Calculated properties

Si0.5Ge0.5(100)-(2×1), with one H on each dimer atom versus amorphous SiO2 with 4.1 OH per nm², initial uptake of tricarbonyl(trimethylenemethane)ruthenium with no inhibitor, precursor at 10 Pa | transition-state theory on HSE06-D3(BJ)//r2SCAN+rVV10 (no better than guessing on published processes) (remark: r2SCAN+rVV10 missed its lab check on sticking probabilities; first steps on ideal surfaces, not a film's selectivity; one patch of a glass that a learned potential made; the limits are for a further step that takes 1 s or no time; the reference surface relaxed to a lower form; the slab has a lower form; this approach missed its lab check on selectivity; uptake on H-terminated SiGe is rough) | lower bound on log₁₀ of the uptake rate on H-passivated SiGe relative to that on SiO2 (T = 250 °C) -7.8 | lower bound on log₁₀ of the uptake rate on H-passivated SiGe relative to that on SiO2 (T = 350 °C) -6.3 | upper limit of log10 uptake-rate selectivity for H-terminated SiGe over SiO2 at 250 °C -5.5 | upper limit of log10 uptake-rate selectivity for H-terminated SiGe over SiO2 at 350 °C -2.4